First-principles data

Calculations on an O vacancy (charge +1; the missing O was bonded to 3 In and 1 Zn; nearest metals Zn at 1.8 Å, In at 2.1 Å, In at 2.1 Å, In at 2.9 Å and In at 3.1 Å) in amorphous In-Zn-O with In:Zn = 1:1 with HSE06 (remark: not checked against measurements; a learned potential made the glass; it may ionize in a larger cell) yield an energy relative to the average of the states with one more and one fewer electron (positive means this form is never stable) of 0.30 eV.

Calculations on an O vacancy (charge +1; the missing O was bonded to 3 Ga; nearest metals Ga at 1.8 Å, Ga at 2.5 Å, Ga at 2.7 Å, In at 3.0 Å and Ga at 3.3 Å) in amorphous In-Ga oxide (In:Ga = 1:1) with HSE06 (remark: not checked against measurements; a learned potential made the glass; it may ionize in a larger cell) yield an energy relative to the average of the states with one more and one fewer electron (positive means this form is never stable) of 1.11 eV.

With HSE06, we obtain for an O vacancy (charge +1; the missing O was bonded to 1 In and 3 Zn; nearest metals In at 1.6 Å, Zn at 2.0 Å, Zn at 2.2 Å, Zn at 2.6 Å and Zn at 3.0 Å) in amorphous In-Ga-Zn oxide (In:Ga:Zn = 5:1:6) (remark: not checked against measurements; a learned potential made the glass) an energy relative to the average of the states with one more and one fewer electron (positive means this form is never stable) of 0.56 eV.

With HSE06, we obtain for an O vacancy holding one H (charge 0; as H on metal; the missing O was bonded to 2 Ga and 2 Zn; nearest metals Ga at 1.9 Å, Zn at 2.1 Å, Ga at 2.1 Å, Zn at 3.2 Å and Ga at 3.2 Å) in amorphous Ga-Zn oxide (Ga:Zn = 2:1) (remark: not checked against measurements; a learned potential made the glass) an energy relative to the average of the states with one more and one fewer electron (positive means this form is never stable) of 1.27 eV.

With HSE06, we obtain for an O vacancy (charge +1; the missing O was bonded to 3 In; nearest metals In at 1.7 Å, In at 2.2 Å, In at 2.3 Å, In at 3.2 Å and In at 3.6 Å) in amorphous In-Ga-Zn oxide (In:Ga:Zn = 10:1:1) (remark: not checked against measurements; a learned potential made the glass) an energy relative to the average of the states with one more and one fewer electron (positive means this form is never stable) of 0.45 eV.

Calculations on an O vacancy (charge +1; the missing O was bonded to 1 In, 1 Ga and 1 Zn; nearest metals Ga at 1.9 Å, Zn at 2.3 Å, In at 2.5 Å, Zn at 3.2 Å and In at 3.4 Å) in amorphous InGaZnO4 with HSE06 (remark: not checked against measurements; a learned potential made the glass; it may ionize in a larger cell) yield an energy relative to the average of the states with one more and one fewer electron (positive means this form is never stable) of 0.70 eV.

With HSE06, we obtain for an O vacancy holding one H (charge 0; as H on metal; the missing O was bonded to 1 Ga and 3 Zn; nearest metals Ga at 1.7 Å, Zn at 2.1 Å, Zn at 2.1 Å, Zn at 2.5 Å and Ga at 3.2 Å) in amorphous Ga-Zn oxide (Ga:Zn = 1:5) (remark: not checked against measurements; a learned potential made the glass) an energy relative to the average of the states with one more and one fewer electron (positive means this form is never stable) of 1.44 eV.

With HSE06, we obtain for an O vacancy (charge +1; the missing O was bonded to 3 Ga; nearest metals Ga at 1.7 Å, Ga at 1.7 Å, Zn at 3.1 Å, Ga at 3.3 Å and Zn at 3.3 Å) in amorphous In-Ga-Zn oxide (In:Ga:Zn = 1:3:2) (remark: not checked against measurements; a learned potential made the glass) an energy relative to the average of the states with one more and one fewer electron (positive means this form is never stable) of 1.30 eV.

Calculations on an O vacancy (charge +1; the missing O was bonded to 1 In, 1 Ga and 2 Zn; nearest metals Ga at 1.8 Å, Zn at 2.2 Å, Zn at 2.3 Å, In at 2.5 Å and Zn at 3.5 Å) in amorphous mixed oxide of indium, gallium and zinc in the atomic proportions 2:1:3 with HSE06 (remark: not checked against measurements; a learned potential made the glass) yield an energy relative to the average of the states with one more and one fewer electron (positive means this form is never stable) of 2.61 eV.

With HSE06, we obtain for an O vacancy (charge +1; the missing O was bonded to 2 In and 1 Zn; nearest metals In at 2.0 Å, Zn at 2.1 Å, In at 2.2 Å, Ga at 3.5 Å and In at 3.5 Å) in amorphous mixed oxide of indium, gallium and zinc in the atomic proportions 4:2:3 (remark: not checked against measurements; a learned potential made the glass; it may ionize in a larger cell) an energy relative to the average of the states with one more and one fewer electron (positive means this form is never stable) of 0.70 eV.

Calculations on an O vacancy (charge +1; the missing O was bonded to 3 In; nearest metals In at 1.9 Å, In at 2.1 Å, In at 2.2 Å, Zn at 3.5 Å and Zn at 3.6 Å) in amorphous In-Zn oxide (In:Zn = 2:1) with HSE06 (remark: not checked against measurements; a learned potential made the glass; the structure isn't a minimum in HSE06; it may ionize in a larger cell) yield an energy relative to the average of the states with one more and one fewer electron (positive means this form is never stable) of 0.75 eV.

Calculations on an O vacancy (charge +1; the missing O was bonded to 3 Ga; nearest metals Ga at 1.7 Å, Ga at 2.0 Å, Ga at 2.3 Å, Ga at 3.1 Å and Ga at 3.6 Å) in Ga2O3 (amorphous) with HSE06 (remark: not checked against measurements; a learned potential made the glass) yield an energy relative to the average of the states with one more and one fewer electron (positive means this form is never stable) of 0.98 eV.